Simulation summary

| compound | symmetry | system | expt. | functional | result |
|---|---|---|---|---|---|
| Sc3AlO6 | R3 | - | - | G0W0+BSE | binding energy of the first direct exciton 0.905 eV; first bright exciton energy EX 6.059 eV; strong-absorption onset (α = 10 μm⁻¹) 5.997 eV; reflectance (589 nm) 11.88 %; refractive index at a wavelength of 589 nm 2.052 |
| Li2O | Pnma | -1.5% uniaxial strain along [001] | unstrained Li2O (Fm-3m): refractive index = 1.644 (at 589.3 nm, 293 K) | HSE06+BSE | binding energy of the first direct exciton 0.973 eV; first bright exciton energy EX 6.710 eV; RI at 589 nm (incl. excitons) 1.803 |
| BaSrYSbO6 | I-4 | - | - | HSE06+BSE | binding energy of the first direct exciton 0.764 eV; RI at 589 nm (incl. excitons) 2.009 |
| Be3N2 | P63/mmc | +3% biaxial strain in the (0001) plane | - | HSE06+BSE | binding energy of the first direct exciton 0.324 eV; first bright exciton energy EX 5.542 eV; RI at 589 nm (incl. excitons) 2.239 |
| Ba2AuO2F | R-3m | - | - | HSE06+BSE | binding energy of the first direct exciton 0.987 eV; first bright exciton energy EX 2.656 eV; RI at 589 nm (incl. excitons) 2.041 |
| GeZrO3 | R3m | - | - | G0W0+BSE | binding energy of the first direct exciton 0.605 eV; first bright exciton energy EX 4.956 eV; RI at 589 nm (incl. excitons) 2.175 |
| α-CF4 | C2/c | +1% biaxial strain in the (001) plane | - | G0W0+BSE | binding energy of the first direct exciton 3.628 eV; first bright exciton energy EX 12.02 eV; RI at 589 nm (incl. excitons) 1.294 |
| InSbP2O8 | C2/m | - | - | HSE06+BSE | binding energy of the first direct exciton 0.792 eV; reflectance (589 nm) 10.13 %; refractive index at a wavelength of 589 nm 1.934 |